Experiment gives BiIrS (P213) a density of 12.41 g/cm³ (pyrite type, 298 K, ordered, X-ray density). BiIrS (P213) was studied in r2SCAN+rVV10, where its D_calc equals 12.28 g/cm³, its E_hull (compound itself excluded from the hull) equals -41 meV per atom and its cohesive energy of the solid equals 4.73 eV per atom. HgMo6 (P4/nmm, No. 129) was studied in r2SCAN, where its D_calc equals 11.14 g/cm³, its E_hull (compound itself excluded from the hull) equals 134 meV per atom, its cohesive energy of the solid equals 4.76 eV per atom and its density of states at the Fermi energy equals 0.71 per eV per atom. Measurements on Mg2GeO4 (olivine, Pnma) find a density of 4.029 g/cm³ (single crystal, 298 K). Mg2GeO4 (P4122) was studied in r2SCAN, where its D_calc equals 4.27 g/cm³ and its cohesive energy of the solid equals 5.21 eV per atom. B12H12Mg (R3, No. 146) was studied in r2SCAN, where its D_calc equals 1.24 g/cm³, its E_hull (compound itself excluded from the hull) equals 7 meV per atom and its cohesive energy of the solid equals 4.42 eV per atom. As16Ba7Fe8O44Pd (Pm, No. 6) was studied in r2SCAN+U, where its D_calc equals 4.62 g/cm³ and its E_hull (compound itself excluded from the hull) equals 26 meV per atom. Within r2SCAN+U, CuHfLiNd3O28S4Te4 (P1, No. 1) is found to have a D_calc of 5.11 g/cm³. When SnTe (Fm-3m) is measured, the cohesive energy is 568 kJ/mol (heats of formation). When SnTe (cubic, Fm-3m) is measured, the density is 6.5 g/cm³ (298 K). SnTe (P2_13, No. 198) was studied in r2SCAN+rVV10, where its D_calc equals 6.23 g/cm³, its E_hull (compound itself excluded from the hull) equals 36 meV per atom and its cohesive energy of the solid equals 3.23 eV per atom. Within r2SCAN, O4Ti2Zn (P4_12_12, No. 92) is found to have a D_calc of 4.92 g/cm³, an E_hull (compound itself excluded from the hull) of 115 meV per atom and a cohesive energy of the solid of 5.91 eV per atom.